La2Bi4O9 (space group C2) was studied in r2SCAN (remark: signs depend on the cell's orientation), where its piezoelectric coefficient e14 equals 0.80 C m⁻², its piezoelectric coefficient e16 equals 0.79 C m⁻², its piezoelectric coefficient e21 equals 0.22 C m⁻², its piezoelectric coefficient e22 equals 0.70 C m⁻², its piezoelectric coefficient e23 equals 0.35 C m⁻² and its piezoelectric coefficient e25 equals 0.13 C m⁻².

Within r2SCAN+U+rVV10, trigonal Br3 Cl4 Cs1 Mo3 (space group #163) is found to have a P_s of 0.0 μC/cm2.

Rb2Hg3Te4 (space group Pbcn) was studied in r2SCAN+rVV10, where its atomic volume equals 35.6 Å^3/atom.

tetragonal As1 F1 Mn1 Sr1 (space group #129) (at 600 K) was studied in r2SCAN, where its phonon frequency at 50% of cumulative κ_lat (grain size 100 nm) equals 74 cm-1 and its phonon frequency at 90% of cumulative κ_lat (grain size 100 nm) equals 175 cm-1.

Within r2SCAN+rVV10, rhombohedral Rh1 Si1 Te3 (space group #148) (at 600 K) is found to have a median velocity of phonons carrying heat along the best-conducting direction of 2.1 km s⁻¹ and a median lifetime of heat-carrying phonons along the direction of highest thermal conductivity of 26 ps.

Within r2SCAN + SOC, holes in Ag2MgGeS4 (space group Pmn21) is found to have a S (900 K, doping 1e+18 cm⁻³) of 737 μV/K, a S (900 K, doping 1e+19 cm⁻³) of 539 μV/K, a S (900 K, doping 1e+20 cm⁻³) of 342 μV/K and a S (900 K, doping 1e+21 cm⁻³) of 156 μV/K.

Within r2SCAN+rVV10, triclinic Cs1 S3 Sn1 (space group #2) is found to have a mean vibrational wavenumber of the Cs sublattice of 55 cm-1, a mean vibrational wavenumber of the Sn sublattice of 143 cm-1 and a mean vibrational wavenumber of the S sublattice of 226 cm-1.

Sc2CO (space group R-3m) was studied in r2SCAN, where its F_vib(50 K) equals 66 meV per atom, its F_vib(100 K) equals 66 meV per atom, its F_vib(200 K) equals 59 meV per atom, its F_vib(298 K) equals 46 meV per atom, its F_vib(600 K) equals -32 meV per atom and its F_vib(1000 K) equals -192 meV per atom.